GGA-PBE predicts that In8N5P3 in P3m1, no. 156 (under biaxial strain of +3% in the (0001) plane) has an a-axis length of 3.910 Å, a cell parameter along the c axis of 24.34 Å, a ρ of 5.573 g cm⁻³, an avg. NN distance rNN of 2.291 Å, a distance from indium to the closest atom in its first coordination shell of 2.182 Å and a largest In–ligand distance in the first coordination shell of 2.561 Å.

GGA-PBE predicts that CuAu2Pd2Co in Pm, no. 6 (under biaxial strain of -2% in the (001) plane) has an a-axis length of 4.819 Å, a unit-cell parameter b of 2.739 Å, a cell parameter along the c axis of 6.745 Å, a ρ of 13.60 g cm⁻³, an avg. NN distance rNN of 2.636 Å and a distance from palladium to the closest atom in its first coordination shell of 2.580 Å.

PBE+D3(BJ) gives SnHfSe4 in P-3m1, no. 164 (3 GPa) an a-axis length of 3.719 Å, a cell parameter along the c axis of 11.64 Å, a ρ of 7.302 g cm⁻³, an avg. NN distance rNN of 2.673 Å, a distance from hafnium to the closest atom in its first coordination shell of 2.662 Å and a largest Hf–ligand distance in the first coordination shell of 2.662 Å.

rev-vdW-DF2 predicts that SnPb2I6 in P3m1, no. 156 (under biaxial strain of +3% in the (0001) plane) has an a-axis length of 4.674 Å, a cell parameter along the c axis of 20.51 Å, a ρ of 5.541 g cm⁻³, an avg. NN distance rNN of 3.254 Å, a distance from tin to the closest atom in its first coordination shell of 3.232 Å and a largest Sn–ligand distance in the first coordination shell of 3.232 Å.

GGA-PBE predicts that a sheet of W2Se3S (+2% uniaxial strain along a shortest lattice vector) has an a-axis length of 6.701 Å, a unit-cell parameter b of 11.34 Å, an avg. NN distance rNN of 2.481 Å, an out-of-plane distance between the outermost atoms of 3.432 Å, a distance from tungsten to the closest atom in its first coordination shell of 2.409 Å and a largest W–ligand distance in the first coordination shell of 2.567 Å.

GGA-PBEsol predicts that ordered Mg0.5Zn0.5Al2O4 in F-43m, no. 216 (under biaxial strain of +0.75% in the (111) plane) has an a-axis length of 8.131 Å, a ρ of 4.023 g cm⁻³, an avg. NN distance rNN of 1.927 Å, a distance from oxygen to the closest atom in its first coordination shell of 1.919 Å, a largest O–ligand distance in the first coordination shell of 1.961 Å and a strain perpendicular to the (111) plane of -0.403 %.

GGA-PBEsol predicts that GeSiO4 in I41md (-0.5% biaxial strain in the (001) plane) has an a-axis length of 6.065 Å, a cell parameter along the c axis of 5.592 Å, a ρ of 5.318 g cm⁻³, an avg. NN distance rNN of 1.791 Å, a distance from germanium to the closest atom in its first coordination shell of 1.868 Å and a largest Ge–ligand distance in the first coordination shell of 1.882 Å.

GGA-PBEsol predicts that ordered Ta0.5Nb0.5N in P-6, no. 174 (ε_[0001] = +1%, uniaxial) has an a-axis length of 5.173 Å, a cell parameter along the c axis of 5.838 Å, a ρ of 11.11 g cm⁻³, an avg. NN distance rNN of 2.073 Å, a distance from niobium to the closest atom in its first coordination shell of 2.161 Å and a largest Nb–ligand distance in the first coordination shell of 2.167 Å.